DFT results

half-Heusler HfPtGe; GGA-PBE; calculated VBM–CBM gap: 1.08 eV
Cs$_{2}$ZrBr$_{3}$I$_{3}$ (R3m, rhombohedral), +3% biaxial strain in the (0001) plane; HSE06@PBE; calculated VBM–CBM gap: 3.39 eV
ScH2Cl (P6/mmm); GGA-PBEsol; calculated VBM–CBM gap: 0.00 eV
RuRh$_{2}$CoAl$_{4}$ (P4mm, tetragonal), -1.5% biaxial strain in the (001) plane; GGA-PBE; calculated VBM–CBM gap: 0.00 eV
Sc$_{2}$InGaO$_{6}$ (R3, rhombohedral), -2.4% uniaxial strain along [11-20]; GGA-PBEsol; calculated VBM–CBM gap: 3.27 eV
Ga4Al4As7Sb (Pm), -2% uniaxial strain along [001]; HSE06@PBE; calculated VBM–CBM gap: 1.22 eV
Li$_{8}$HfO$_{6}$ (R$\bar{3}$, rhombohedral); HSE06@PBE; calculated VBM–CBM gap: 7.33 eV
Ru$_{4}$Ir (P$\bar{3}$m1, trigonal); LAK; calculated VBM–CBM gap: 0.00 eV
GaAl$_{4}$As$_{4}$Sb (R3m, rhombohedral), -0.8% biaxial strain in the (0001) plane; GGA-PBE; calculated VBM–CBM gap: 0.18 eV
MgGa$_{2}$GeN$_{4}$ (I$\bar{4}$, tetragonal), +3% biaxial strain in the (110) plane; PBEsol+D3(BJ); calculated VBM–CBM gap: 1.41 eV
InN, -1.5% uniaxial strain along [0001]; HSE (remark: doubtful: the step to a band edge, which was taken from another method's bands, may not hold here); calculated VBM–CBM gap: 0.41 eV [experiment: unstrained InN (P63mc): band gap = 0.68 eV (300 K, direct)]
YOBr, two-dimensional structure; r²SCAN; calculated VBM–CBM gap: 5.44 eV
ordered Ba<sub>0.5</sub>Sr<sub>0.5</sub>HfO<sub>3</sub> (Amm2); HSE06@PBE; calculated VBM–CBM gap: 5.47 eV
Pb$_{5}$CdTe$_{6}$ (C2/m, monoclinic), +4.5% uniaxial strain along [010]; HSEsol; calculated VBM–CBM gap: 0.95 eV
WMoSe$_{3}$Te (P3m1, trigonal), -1.5% uniaxial strain along [1-100]; PBE+D3(BJ); calculated VBM–CBM gap: 0.66 eV
TaC (P6$_{3}$mc, hexagonal), started as P63mc (form 2); r²SCAN; calculated VBM–CBM gap: 0.00 eV
W$_{2}$Ta$_{2}$SSe$_{7}$ (P3m1, trigonal); r²SCAN; calculated VBM–CBM gap: 0.00 eV
NiCuAl$_{2}$ (P4mm, tetragonal); r²SCAN; calculated VBM–CBM gap: 0.00 eV
Zr$_{3}$WMo$_{2}$N$_{6}$ (P3m1, trigonal); r²SCAN; calculated VBM–CBM gap: 0.00 eV
VTaNbC$_{3}$ (P3m1, trigonal); MS2; calculated VBM–CBM gap: 0.00 eV
Re2CoGa (Fm-3m), on the lattice of Fe2CoGa; r²SCAN; calculated VBM–CBM gap: 0.00 eV
Li2TaNbO6 (C2/c); HSE06@PBE; calculated VBM–CBM gap: 5.81 eV
tetragonal perovskite SrTaNO$_{2}$; HSE06@PBE; calculated VBM–CBM gap: 2.25 eV [experiment: band gap = 2.2 eV (perovskite)]
Sc$_{2}$PCl$_{3}$ (P4/mmm, tetragonal); revPBE; calculated VBM–CBM gap: 0.00 eV
Hf$_{4}$Si$_{3}$Ge (Cmmm, orthorhombic), on the lattice of Ti4Si3Ge; LAK; calculated VBM–CBM gap: 0.00 eV
InGa2P3 (I-4m2); GLLB-SC; calculated VBM–CBM gap: 2.18 eV
Cu$_{4}$In$_{3}$AlO$_{8}$ (P2/m, monoclinic), +1% uniaxial strain along [001]; revTPSS; calculated VBM–CBM gap: 0.50 eV
GaAlSb$_{2}$ (P3m1, trigonal); GW (G₀W₀@PBE); calculated VBM–CBM gap: 0.64 eV
β-Si$_{3}$N$_{4}$, started as P63/m; HSE06@PBE; calculated VBM–CBM gap: 5.79 eV [experiment: Si3N4 (amorphous): band gap = 5.0 eV (298 K)]
GeSi3O8 (C2), -2.4% biaxial strain in the (001) plane; r²SCAN; calculated VBM–CBM gap: 5.60 eV
BaSrF4 (R-3m); optB88-vdW; calculated VBM–CBM gap: 6.56 eV
Pd2NiSi6 (Immm); optB88-vdW; calculated VBM–CBM gap: 0.00 eV